DFT results

At the r²SCAN level, ScAl6GaAs8 in P3m1 shows a directional harmonic mean hole mass ⟨1/m_h*⟩⁻¹ of 0.323 m_0.

According to TASK, PbTaNO₂ in #99 (in the CaTaNO₂ lattice) has a directional harmonic mean hole mass ⟨1/m_h*⟩⁻¹ of 0.376 m_0.

According to LDA, GeBi₂Te₄ in #166 (biaxially strained by +2% in the (101̄0) plane, cell otherwise fixed) (remark: doubtful) has a directional harmonic mean hole mass ⟨1/m_h*⟩⁻¹ of 0.304 m_0.

At the PBEsol level, Rb₆O₂ClBr in #65 shows a directional harmonic mean hole mass ⟨1/m_h*⟩⁻¹ of 1.129 m_0.

According to rVV10, krypton in #194 (uniaxially strained by +2% along [11̄00], zero transverse strain) has a directional harmonic mean hole mass ⟨1/m_h*⟩⁻¹ of 1.819 m_0.

At the PBEsol level, YVNi₂Sn₂ in #160 shows a directional harmonic mean hole mass ⟨1/m_h*⟩⁻¹ of 1.168 m_0.

At the rev-vdW-DF2 level, GaB2N2P in Fmm2 shows a directional harmonic mean hole mass ⟨1/m_h*⟩⁻¹ of 0.842 m_0.

According to r²SCAN, Li₃AgI₄ in #38 has a directional harmonic mean hole mass ⟨1/m_h*⟩⁻¹ of 0.891 m_0.

According to LDA, Cs₃AuGe₄ in #59 (uniaxial strain ε = -0.5% along [010]) has a directional harmonic mean hole mass ⟨1/m_h*⟩⁻¹ of 0.445 m_0.

According to r²SCAN, Sc₅AgS₈ in #216 has a directional harmonic mean hole mass ⟨1/m_h*⟩⁻¹ of 0.887 m_0.

According to PBEsol, SrPdF6 in R-3 (remark: doubtful) has a directional harmonic mean hole mass ⟨1/m_h*⟩⁻¹ of 3.594 m_0.

At the PBEsol level, LiZn₂ScO₄ in #39 shows a directional harmonic mean hole mass ⟨1/m_h*⟩⁻¹ of 2.681 m_0 and an energy per atom referenced to the I4̄2m atomic arrangement of 12.55 meV atom⁻¹.

At the r2SCAN+D3(BJ) level, YClAt₂ in #160 (in the LaClAt₂ lattice) shows a directional harmonic mean hole mass ⟨1/m_h*⟩⁻¹ of 0.564 m_0.

At the r2SCAN+D3(BJ) level, SiBr4 in C2/c (at 8 GPa) (remark: doubtful) shows a directional harmonic mean hole mass ⟨1/m_h*⟩⁻¹ of 1.198 m_0.

According to rVV10, C₅H₄N₂S₂ in #11 (remark: doubtful) has a directional harmonic mean hole mass ⟨1/m_h*⟩⁻¹ of 3.514 m_0.

According to MS0, Ba₂N₆IBr in #6 (remark: doubtful) has a directional harmonic mean hole mass ⟨1/m_h*⟩⁻¹ of 1.181 m_0.

At the GAM level, Pb₂CdSn₃S₆ in #12 shows a directional harmonic mean hole mass ⟨1/m_h*⟩⁻¹ of 0.222 m_0.

At the LDA level, Tl₃SeO₄F in #140 shows a directional harmonic mean hole mass ⟨1/m_h*⟩⁻¹ of 0.791 m_0.

According to r2SCAN+rVV10+SOC, C2F3N in P21/c (at 1.5 GPa) (remark: doubtful) has a directional harmonic mean hole mass ⟨1/m_h*⟩⁻¹ of 5.193 m_0.

According to rVV10, C₈H₆N₂S₆ in #14 (pressurized to 1.5 GPa) has a directional harmonic mean hole mass ⟨1/m_h*⟩⁻¹ of 0.880 m_0.

According to r²SCAN, Mg2Zn3S2Se3 in Imm2 (+2% biaxial strain in the (010) plane, other dimensions held) has a directional harmonic mean hole mass ⟨1/m_h*⟩⁻¹ of 0.503 m_0, an energy difference ΔE with respect to the unstrained lattice of 8.024 meV atom⁻¹ and an average of the two in-plane principal stresses (tension taken as positive) of 2.713 GPa.

At the LDA level, barium sulfide in #221 shows a directional harmonic mean hole mass ⟨1/m_h*⟩⁻¹ of 0.441 m_0.

According to r2SCAN+D3(BJ), C2H4N4 in P21/c (at 0.5 GPa) has a directional harmonic mean hole mass ⟨1/m_h*⟩⁻¹ of 4.872 m_0.

According to r²SCAN, Sc₂VPO₈ in #119 has a directional harmonic mean hole mass ⟨1/m_h*⟩⁻¹ of 5.194 m_0.